{"compound": "Pd3Ag3Au2", "space_group": "No. 99", "method": "PET-MAD-S 1.6 (machine-learned potential)", "minimum optical phonon frequency ω_min at the Γ point (imaginary modes negative) [1/cm]": 71.13}
{"compound": "Mo2W2S7Se", "space_group": "No. 156", "method": "PBE+D3(BJ)", "V/N [Å3/atom]": 17.6}
{"compound": "Al5TaTi2", "space_group": "No. 25", "method": "PET-OMAD-S (machine-learned potential)", "formation energy from the elements [eV/atom]": -0.35}
{"compound": "CaCu5-type Cu5La", "method": "vdW-DF2", "computed bandgap energy [eV]": 0.00, "lab value": "band gap = 0 eV (Haucke compound, a metal, no gap)"}
{"compound": "TiS2", "space_group": "No. 164", "system": "+1.5% biaxial strain in the (0001) plane, other dimensions held", "method": "DFT (LDA)", "remark": "without LO-TO splitting", "ω_max(Γ) [1/cm]": 369}
{"compound": "Al2Ga3ScN6", "space_group": "No. 8", "method": "PET-OMat-S (machine-learned potential)", "bulk modulus K [GPa]": 167}
{"compound": "GaInPAs", "space_group": "No. 156", "method": "DFT-r2SCAN", "remark": "doubtful: it includes the strain energy of another functional's geometry", "formation energy from the elements [eV/atom]": -0.39}
{"compound": "TiMoSe3Te", "space_group": "P3m1", "method": "PBE+D3(BJ)", "ρ [g cm⁻³]": 6.621, "nearest-neighbor distance averaged over all atoms [Å]": 2.573, "unit-cell edge length a [Å]": 3.416, "lattice constant c [Å]": 12.62, "avg. NN distance at the Ti site (6 neighbors) [Å]": 2.551}